TaNiP (space group Pnma) / r2SCAN meta-GGA / average volume per atom: 12.7 Å³/atom